Computed values

According to r2SCAN, MoGe2 (molybdenum digermanide) (#180) has a C44 of 112.7 GPa, an isotropic Poisson ratio (VRH) of 0.230, a polycrystalline longitudinal sound velocity of 6.109 km s⁻¹, an isotropic aggregate VS of 3.619 km s⁻¹ and a Debye temperature from elastic wave velocities of 483.5 K.

According to EAM (force field), TaPd8 (#139) has a C44 of 73.16 GPa, an isotropic Poisson ratio (VRH) of 0.408, a polycrystalline longitudinal sound velocity of 4.120 km s⁻¹, an isotropic aggregate VS of 1.621 km s⁻¹ and a Debye temperature from elastic wave velocities of 221.1 K.

According to MACE-MPA-0+D3(BJ) (machine-learned potential), Sr2HfO4 (#139) (15 GPa) has a C44 of 61.64 GPa, an isotropic Poisson ratio (VRH) of 0.310, a polycrystalline longitudinal sound velocity of 6.615 km s⁻¹, an isotropic aggregate VS of 3.472 km s⁻¹ and a Debye temperature from elastic wave velocities of 481.1 K.

According to PET-MAD-S 1.6 (machine-learned potential), In3AlB8 (#191) has a C44 of 42.31 GPa, an isotropic Poisson ratio (VRH) of 0.247, a polycrystalline longitudinal sound velocity of 6.900 km s⁻¹, an isotropic aggregate VS of 3.998 km s⁻¹ and a Debye temperature from elastic wave velocities of 594.8 K.

At the PBEsol level, Sc6In2BN (P4/mmm) shows a C44 of 75.42 GPa, an isotropic Poisson ratio (VRH) of 0.185, a polycrystalline longitudinal sound velocity of 6.539 km s⁻¹, an isotropic aggregate VS of 4.066 km s⁻¹ and a Debye temperature from elastic wave velocities of 504.1 K.

At the PET-OMat-S (machine-learned potential) level, GaBAs2 (#160) shows a C44 of 46.10 GPa, an isotropic Poisson ratio (VRH) of 0.241, a theoretical Vickers hardness (Hv, empirical model) of 7.915 GPa, a polycrystalline longitudinal sound velocity of 5.471 km s⁻¹, an isotropic aggregate VS of 3.196 km s⁻¹ and a Debye temperature from elastic wave velocities of 398.0 K.

According to PET-OMat-S (machine-learned potential), Pb8Si7C (R3m) has a C44 of 12.81 GPa, an isotropic Poisson ratio (VRH) of 0.342, a polycrystalline longitudinal sound velocity of 3.120 km s⁻¹, an isotropic aggregate VS of 1.530 km s⁻¹ and a Debye temperature from elastic wave velocities of 166.0 K.

At the PET-OMat-S (machine-learned potential) level, HfZr4Hg (#123) (lattice fixed to that of HfZr4Zn) shows a C44 of 66.99 GPa, an isotropic Poisson ratio (VRH) of 0.340, a polycrystalline longitudinal sound velocity of 4.112 km s⁻¹, an isotropic aggregate VS of 2.027 km s⁻¹ and a Debye temperature from elastic wave velocities of 243.1 K.

According to SevenNet-l3i5+D3(BJ) (machine-learned potential), NaMgScI6 (#149) has a C44 of 7.40 GPa, an isotropic Poisson ratio (VRH) of 0.332, a polycrystalline longitudinal sound velocity of 2.725 km s⁻¹, an isotropic aggregate VS of 1.368 km s⁻¹ and a Debye temperature from elastic wave velocities of 138.8 K.

According to SevenNet-0 (machine-learned potential), MgIn2N (#194) has a C44 of 4.54 GPa, an isotropic Poisson ratio (VRH) of 0.394, a polycrystalline longitudinal sound velocity of 2.775 km s⁻¹, an isotropic aggregate VS of 1.161 km s⁻¹ and a Debye temperature from elastic wave velocities of 144.3 K.

At the r2SCAN level, TiCo4Ge3 (#139) (remark: doubtful) shows a C44 of 34.72 GPa, an isotropic Poisson ratio (VRH) of 0.370, a polycrystalline longitudinal sound velocity of 5.446 km s⁻¹, an isotropic aggregate VS of 2.474 km s⁻¹ and a Debye temperature from elastic wave velocities of 360.9 K.

According to PET-OMat-S (machine-learned potential), FeZnTi2O6 (R3) has a C44 of 22.63 GPa, an isotropic Poisson ratio (VRH) of 0.386, a polycrystalline longitudinal sound velocity of 6.747 km s⁻¹, an isotropic aggregate VS of 2.911 km s⁻¹ and a Debye temperature from elastic wave velocities of 442.6 K.

According to MACE-MPA-0 (machine-learned potential), RhCd3Cu4 (I4/mmm) (on the lattice of RhAu3Cu4) has a C44 of 82.32 GPa, an isotropic Poisson ratio (VRH) of 0.367, a polycrystalline longitudinal sound velocity of 4.542 km s⁻¹, an isotropic aggregate VS of 2.082 km s⁻¹ and a Debye temperature from elastic wave velocities of 285.6 K.

At the PET-OMat-S (machine-learned potential) level, Ti2Ta2N3 (#139) shows a C44 of 140.1 GPa, an isotropic Poisson ratio (VRH) of 0.261, a polycrystalline longitudinal sound velocity of 6.835 km s⁻¹, an isotropic aggregate VS of 3.890 km s⁻¹ and a Debye temperature from elastic wave velocities of 572.5 K.

At the PET-OMAD-S (machine-learned potential) level, BeHgSiSe4 (#82) shows a C44 of 34.22 GPa, an isotropic Poisson ratio (VRH) of 0.253, a polycrystalline longitudinal sound velocity of 3.705 km s⁻¹, an isotropic aggregate VS of 2.129 km s⁻¹ and a Debye temperature from elastic wave velocities of 248.2 K.

According to MACE-MPA-0 (machine-learned potential), Zn2SnSe4 (#82) has a C44 of 26.65 GPa, an isotropic Poisson ratio (VRH) of 0.259, a polycrystalline longitudinal sound velocity of 3.466 km s⁻¹, an isotropic aggregate VS of 1.978 km s⁻¹ and a Debye temperature from elastic wave velocities of 218.7 K.

At the r2SCAN level, NpOs2Si2 (I4/mmm) (remark: doubtful) shows a C44 of 82.53 GPa, an isotropic Poisson ratio (VRH) of 0.279, a polycrystalline longitudinal sound velocity of 4.708 km s⁻¹, an isotropic aggregate VS of 2.608 km s⁻¹ and a Debye temperature from elastic wave velocities of 337.2 K.

According to PET-MAD-S 1.6 (machine-learned potential), MgHf2B6 (P6/mmm) has a C44 of 156.4 GPa, an isotropic Poisson ratio (VRH) of 0.148, a polycrystalline longitudinal sound velocity of 6.670 km s⁻¹, an isotropic aggregate VS of 4.287 km s⁻¹ and a Debye temperature from elastic wave velocities of 656.5 K.

According to PET-OMat-S (machine-learned potential), Hf7P3 (#186) has a C44 of 44.50 GPa, an isotropic Poisson ratio (VRH) of 0.381, a polycrystalline longitudinal sound velocity of 3.903 km s⁻¹, an isotropic aggregate VS of 1.713 km s⁻¹ and a Debye temperature from elastic wave velocities of 216.9 K.

At the GFN1-xTB (tight binding) level, Be4HgTe5 (I-4m2) shows a C44 of 55.88 GPa, an isotropic Poisson ratio (VRH) of 0.254, a polycrystalline longitudinal sound velocity of 4.754 km s⁻¹, an isotropic aggregate VS of 2.729 km s⁻¹ and a Debye temperature from elastic wave velocities of 315.9 K.

According to PET-OMAD-S (machine-learned potential), La3Zr3Pd8 (#146) has a C44 of 8.96 GPa, an isotropic Poisson ratio (VRH) of 0.443, a polycrystalline longitudinal sound velocity of 3.464 km s⁻¹, an isotropic aggregate VS of 1.105 km s⁻¹ and a Debye temperature from elastic wave velocities of 137.6 K.

At the PET-MAD-S 1.6 (machine-learned potential) level, Mg5ZnS2Te4 (#156) shows a C44 of 12.43 GPa, an isotropic Poisson ratio (VRH) of 0.333, a polycrystalline longitudinal sound velocity of 4.180 km s⁻¹, an isotropic aggregate VS of 2.092 km s⁻¹ and a Debye temperature from elastic wave velocities of 227.7 K.

At the SevenNet-0 (machine-learned potential) level, V3Ru2 (#123) shows a C44 of 60.92 GPa, an isotropic Poisson ratio (VRH) of 0.382, a polycrystalline longitudinal sound velocity of 5.879 km s⁻¹, an isotropic aggregate VS of 2.568 km s⁻¹ and a Debye temperature from elastic wave velocities of 361.9 K.

At the PBEsol level, In4P2AsSb (P3m1) shows a C44 of 20.80 GPa, an isotropic Poisson ratio (VRH) of 0.309, a theoretical Vickers hardness (Hv, empirical model) of 3.662 GPa, a polycrystalline longitudinal sound velocity of 4.081 km s⁻¹, an isotropic aggregate VS of 2.146 km s⁻¹ and a Debye temperature from elastic wave velocities of 234.4 K.